First-principles data

PBEsol gives indium monoantimonide in F-43m, #216 (in shear on (111) along [11-2], other stresses relaxed) (remark: the same calculation in r2SCAN missed its lab check) a theoretical shear strength at the first true-stress peak of 2.28 GPa.